Calculated properties

crystal, space group, theory, lowest zone-center optical phonon frequency (negative if imaginary) [cm⁻¹]
Mg4ZnAl, I422, HSE, 106.2